[DFT-r2SCAN] AgAuGa2O4 [P-6m2], at 600 K: phonon frequency below which 50% of the heat is carried = 84 cm-1, phonon frequency below which 90% of the heat is carried = 251 cm-1
[DFT-r2SCAN] PdSi3P4 [I-42m]: low-frequency dielectric constant = 20.0